DFT results

* MgSc2Sn (P4/mmm), neutral Mg-on-Sc antisite, 32-atom cell, from the pure elements: SevenNet-0 (machine-learned potential) formation enthalpy 0.49 eV
* As1 B8 N3 P4 (Pmm2), neutral B monovacancy (V_B) (site 2 of 6), 64-atom cell, from the pure elements: SOGGA (remark: doubtful: it includes the strain energy of another functional's geometry) formation enthalpy 1.93 eV
* C1 Ge7 (Imm2), neutral Ge monovacancy (V_Ge) (site 7 of 7), 32-atom cell, Ge-rich: PET-MAD-S 1.6 (machine-learned potential) formation enthalpy 1.61 eV
* Cu1 In1 Mg2 Se4 (Cm), neutral Se monovacancy (V_Se) (next to 1 In and 3 Mg), 32-atom cell, from the pure elements: hybrid DFT (HSE06) (remark: doubtful: it includes the strain energy of another functional's geometry) formation enthalpy 3.44 eV
* LaAu2Ge2 (I4/mmm), neutral Au vacancy, 25-atom cell, from the pure elements: mBEEF (remark: doubtful: it includes the strain energy of another functional's geometry) formation enthalpy 0.85 eV
* Cd4Sn5GeO16 (P-1), neutral O vacancy (site 8 of 8), 26-atom cell, from the pure elements: r²SCAN+rVV10 (remark: doubtful: it includes the strain energy of another functional's geometry) formation enthalpy 3.22 eV
* Al3 C4 Nb8 Ru1 (Imm2), neutral C monovacancy (V_C) (site 2 of 2), 32-atom cell, from the pure elements: SevenNet-0 (machine-learned potential) formation enthalpy 1.87 eV
* Ga3 Ni1 Sc3 Si2 (P31m), neutral Ga monovacancy (V_Ga), 27-atom cell, from the pure elements: hybrid DFT (HSE06) (remark: doubtful: it includes the strain energy of another functional's geometry) formation enthalpy 1.26 eV
* Mo3 Se5 Te3 W1 (Pm), neutral antisite W on the Te sublattice (W_Te) (site 3 of 3), 24-atom cell, from the pure elements: r²SCAN+rVV10 formation enthalpy 5.21 eV
* F6 Fr2 W1 (Fm-3m), neutral Fr monovacancy (V_Fr), 36-atom cell, from the pure elements: PET-MAD-S 1.6 (machine-learned potential) formation enthalpy 1.94 eV
* Ba8 Pt5 (Amm2), neutral Ba monovacancy (V_Ba) (9-fold site), 26-atom cell, Pt-rich: MS1 (remark: doubtful: it includes the strain energy of another functional's geometry) formation enthalpy 0.47 eV
* As2 Te5 (C2/m), neutral Te monovacancy (V_Te) (2-fold site), 35-atom cell, As-rich: vdW-DF (remark: doubtful: it includes the strain energy of another functional's geometry) formation enthalpy 0.48 eV
* CoGa4Al (I4/mcm), neutral Al-on-Co antisite, 24-atom cell, from the pure elements: MACE-MPA-0 (machine-learned potential) formation enthalpy 2.13 eV
* Ti2TaRuAl4 (Pmm2), neutral Al vacancy (site 1 of 4), 32-atom cell, from the pure elements: DFT-PBEsol formation enthalpy 2.66 eV
* As1 Bi2 P1 Sc4 (P2/m), neutral Sc monovacancy (V_Sc) (next to 2 As, 3 Bi and 1 P), 32-atom cell, from the pure elements: PET-MAD-S 1.6 (machine-learned potential) formation enthalpy 3.30 eV
* Br5 Na3 Rb2 (C2/m), neutral Br monovacancy (V_Br) (next to 4 Na), 30-atom cell, from the pure elements: hybrid DFT (HSE06) (remark: doubtful: it includes the strain energy of another functional's geometry) formation enthalpy 4.15 eV